First-principles data

fresnoite-type Rb₂V₃O₈ | Boltzmann equation in r2SCAN+U | off-diagonal share of the phonon thermal conductivity at 300 K in an r2SCAN+U BTE calculation 50.56 % | mean relative phonon linewidth at 300 K (r2SCAN+U) 7.0 %